r2SCAN+rVV10 gives PH3 adsorbed at the bare (010) face of α-MoO3 (associative (non-dissociative) adsorption at 0.77 nm⁻²) a shortest P_ads–O_surf bond distance of 1.52 Å and a largest-magnitude change in P-H bond length on adsorption (signed) of -0.019 Å.